Calculated properties

a shorted capacitor of polar (Pca21) Hf0.5Zr0.5O2 (001) between W(110) electrodes, 8 cation planes thick, ordered alloy, bcc W strained to fit the film, abrupt single-domain model, polarization counted from cubic fluorite, with 1 O added for each outermost cation at its top interface, polarized away from the top interface, at the interface that the polarization points away from / r2SCAN+rVV10 (remark: not checked against measurements) / number of contacts from film O to electrode W, normalized by interface area: 34.1 per nm² / min. contact length (film O to electrode W): 1.94 angstrom / interatomic distance averaged over O(film)···W(electrode) contacts: 2.11 angstrom / number of contacts from film Hf to electrode W, normalized by interface area: 12.6 per nm² / min. contact length (film Hf to electrode W): 3.13 angstrom / interatomic distance averaged over Hf(film)···W(electrode) contacts: 3.62 angstrom
(100)-oriented t-ZrO2 (P42/nmc) between two tungsten (110) electrodes shorted together, 8 cation planes thick, clamped to the polar phase's lattice, pseudocubic indices, fourfold axis in the plane along the polar phase's long axis, bcc W strained to fit the film, abrupt single-domain model, at the wider of its two interfaces / r2SCAN+rVV10 (remark: not checked against measurements) / number of contacts from film O to electrode W, normalized by interface area: 16.3 per nm² / min. contact length (film O to electrode W): 2.07 angstrom / interatomic distance averaged over O(film)···W(electrode) contacts: 2.16 angstrom / number of contacts from film Zr to electrode W, normalized by interface area: 30.0 per nm² / min. contact length (film Zr to electrode W): 2.89 angstrom / interatomic distance averaged over Zr(film)···W(electrode) contacts: 3.37 angstrom